Computed values

We ran HSE06 on a (010)-oriented ordered Hf0.5Ti0.5Ni surface in No. 11 (5.9 Å film) (remark: doubtful: it includes the strain energy of another functional's geometry) and found that its surface energy is 2.27 J/m2.
When the neutral V_{La} defect in La3AlO in No. 221 (40-atom cell) is calculated with HSE06, the DOS within ~0.4 eV of E_F is 0.470 states/eV per atom.
We ran r2SCAN on a (100)-oriented YAu2Ga2 surface in No. 129 (8.5 Å film) (remark: doubtful: the cells may differ in a second way, such as a distortion that only some of them made, so their differences needn't come from the stated change) and found that its surface energy is 1.10 J/m2.
We ran HSE06 on V3C2 in P4/mbm and found that its calculated band gap E_g is 0.00 eV.
We ran SevenNet-0 (machine-learned potential) on a (10-10)-oriented RuCo3 surface in No. 164 (6.7 Å film) and found that its surface energy is 2.30 J/m2.
When a (110)-oriented Sr2CaIn2As4 surface in No. 12 (8.1 Å film) is calculated with HISS, the calculated E_g (direct) is 0.770 eV.
When the neutral La_{Rh} defect in LaRhPF in No. 129 (32-atom cell) is calculated with vdW-DF3-opt2, the DOS within ~0.4 eV of E_F is 0.453 states/eV per atom.
We ran r2SCAN on the Te_{B} defect in AlB2-type hafnium diboride (1 in 16) and found that its ΔE_sub is 10.22 eV.
When the Co_{Ti} defect in titanium trisulfide (TiS3) in No. 11 (12.5% Co) is calculated with rVV10 (remark: doubtful: the moment doesn't fit the electron count, so bands are partly filled on this k-mesh), the net spin magnetic moment per cell is 0.889 Bohr magnetons and the maximum atom-resolved spin moment is 0.415 Bohr magnetons.
We ran r2SCAN on a (100)-oriented KEuPdO3 surface in No. 12 (6.3 Å film) and found that its ionization potential is 3.18 eV.
We ran LDA on a (110)-oriented MoAl surface in No. 227 (4.4 Å film) and found that its DOS within ~0.2 eV of E_F is 1.161 states/eV per atom.
When the neutral Au_{Ag} defect (site 3 of 3) in Au4Ag3Bi in No. 51 (32-atom cell, from the pure elements) is calculated with r2SCAN (remark: doubtful: the cell, or its vacuum, may be too small for this result), the defect formation energy is -0.02 eV.